DFT results

Formula; Space group; System; Theory; Remark; Result
orthorhombic MgLaNO; Pca21, #29; -; GGA-PBEsol; -; "hole mass (harmonic mean over directions) 0.896 m_e; shear modulus (Hill average) 38.22 GPa; Young's modulus (Hill average) 101.4 GPa; Poisson's ratio (Hill average) 0.326; longitudinal speed of sound in a polycrystal 5.345 km/s"
trigonal Cd2ZnS2Se; P3m1, #156; under an applied pressure of 1.5 GPa; WC; -; hole mass (harmonic mean over directions) 0.243 m_e
triclinic Na2Sb2TeSe3; P1, #1; -; DFT-LDA; doubtful; hole mass (harmonic mean over directions) 0.436 m_e
ilmenite-type magnesium metagermanate; R-3, #148; uniaxial strain ε = -0.5% along [0001]; r2SCAN meta-GGA; -; "hole mass (harmonic mean over directions) 2.019 m_e; energy relative to the unstrained cell 0.284 meV/atom; uniaxial stress, positive in tension -1.470 GPa"
CaAg2C2O6; P-3; -; DFT-LDA; doubtful; hole mass (harmonic mean over directions) 2.117 m_e
tetragonal CdZnGeSe4; I-4, #82; -; HSE06 hybrid DFT; doubtful; hole mass (harmonic mean over directions) 0.377 m_e
monoclinic NaCuMnSe2; Cm, #8; -1.6% equibiaxial strain in (001); r2SCAN meta-GGA; doubtful; hole mass (harmonic mean over directions) 0.435 m_e
monoclinic C3BrN; P21/m, #11; under an applied pressure of 8 GPa; r2SCAN+D3(BJ); doubtful; hole mass (harmonic mean over directions) 0.843 m_e